Calculated properties

bilayer of BiTeCl (Cl-Bi-Te from the bottom) on BiTeCl (Te-Bi-Cl from the bottom) in AbC AcB stacking, site letters run upward through the stack, cations lowercase and anions uppercase by HSE06 on r2SCAN+rVV10 geometries (remark: not checked against measurements) -> VBM relative to the vacuum level above (at 0.24 of the way from Γ to K) -6.324 eV, layer-projected weight of the valence band maximum (VBM) on layer 1 from the bottom 19 %, layer-projected weight of the valence band maximum (VBM) on layer 2 from the bottom 81 %, conduction band minimum at Γ relative to the top vacuum level -3.973 eV, wavefunction weight on layer 1 from the bottom at the conduction band edge E<sub>c</sub> 71 %, wavefunction weight on layer 2 from the bottom at the conduction band edge E<sub>c</sub> 29 %